DFT results

| crystal | space group | method | result | expt. |
|---|---|---|---|---|
| La₃GaO₆ | Cmc2₁ | DFT (r2SCAN) | hole mass in the heaviest direction 14.8 mₑ; holes' distance to the next band at their edge 0.07 eV; electrons' least distance to the next band, among the states near their edge 0.55 eV; holes' least distance to the next band, among the states near their edge 0.01 eV; distance from the electrons' edge to the other spin's 0.00 eV; distance from the holes' edge to the other spin's 0.00 eV | - |
| ZnSe | P4/nmm | HSE06+D3 | formation energy -0.6 eV/atom | ZnSe (α, F-43m): formation enthalpy = -164.5 kJ/mol, or -0.8525 eV/atom (298.15 K, vapour pressure) |